First-principles data

tetragonal Tl₂SBr₅Cl [I4mm, #107] by optPBE-vdW -> formation energy per atom -0.70 eV/atom
NiPt3Au4 [R-3m] by DFT (r2SCAN) (remark: doubtful) -> total magnetic moment per atom 0.12 μ_B/atom
hexagonal In₅Sr [P6/mmm, #191], sheared by +2.25% between the [11-20] and [0001] axes by DFT-PBEsol (remark: without LO-TO splitting) -> ω_max(Γ) 132 cm⁻¹
monoclinic Ta₂ZnO₆ [C2/m, #12], in the CdTa₂O₆ lattice by DFT-PBEsol (remark: without LO-TO splitting) -> ω_max(Γ) 824 cm⁻¹
B20 CrGe [P213] by DFT (r2SCAN) -> calculated bandgap energy 0.00 eV
epsilon-Cu3Sn [Pmmn], -3.6% biaxial strain in the (010) plane, other dimensions held by DFT (r2SCAN) -> DOS near E_F (about ±0.2 eV) 0.234 states/eV per atom, strain energy 35.95 meV per atom, direction-averaged in-plane stress σ_ip (positive for tension) -12.63 GPa
orthorhombic Ir₂LaB₂ [Fddd, #70] by TM -> formation energy per atom -0.69 eV/atom
AuCd-type IrMo, +2% equibiaxial strain in (001), other strain components zero by vdW-DF2 (remark: doubtful: differences from other cells or methods may come from unequal k-meshes, smearings or other settings; without LO-TO splitting) -> ω_max(Γ) 182 cm⁻¹
tetragonal BaNaAs [P4/nmm, #129] by PET-OMat-S (machine-learned potential) -> stiffness matrix element C44 17.27 GPa, Poisson's ratio (Voigt–Reuss–Hill average) 0.243, v_L (polycrystal) 3.547 km s⁻¹, shear sound speed (polycrystalline) 2.066 km s⁻¹, elastic Debye temperature θ_D 217.2 K
orthorhombic CrHf₅ [Cmmm, #65] by PBEsol+DMFT -> maximum dynamically screened moment of a d shell in the paramagnetic state 0.868 Bohr magnetons, max. instantaneous d moment 2.068 Bohr magnetons, quasiparticle mass renormalisation 1.291
tetragonal Ag₂SrGeSi [I4mm, #107] by DFT-PBEsol -> ρλ perpendicular to the c-axis 17.26 10⁻¹⁶ Ω m², c-axis resistivity–mean free path product 11.67 10⁻¹⁶ Ω m², Poisson's ratio (Voigt–Reuss–Hill average) 0.270, v_L (polycrystal) 4.510 km s⁻¹, shear sound speed (polycrystalline) 2.533 km s⁻¹, elastic Debye temperature θ_D 308.4 K
CaLa2Se3 [P-3m1], on the lattice of BaLa2Se3 by DFT-PBEsol -> c-axis resistivity–mean free path product 104.1 10⁻¹⁶ Ω m²